Calculations on trigonal HfMn3Ga8 (space group P3m1, No. 156) with SevenNet-l3i5 (machine-learned potential) yield a volume of 16 Å³/atom.

Calculations on monoclinic Bi2SbS2 (space group C2/m, No. 12) (+1.5% biaxial strain in the (001) plane) with GGA-PBEsol yield a density of states within about 0.2 eV of the Fermi level of 0.079 states/eV per atom, an energy relative to the unstrained cell of 1.693 meV/atom and a mean in-plane stress, positive in tension of 0.767 GPa.

Calculations on trigonal Ta3WSi2C6 (space group P3m1, No. 156) with LDA yield a theoretical band gap of 0.0 eV.

Calculations on orthorhombic Bi2MoO6 (space group Aea2, No. 41) with GGA-PBEsol (remark: doubtful) yield a mean electron effective mass of 1.48 m_e.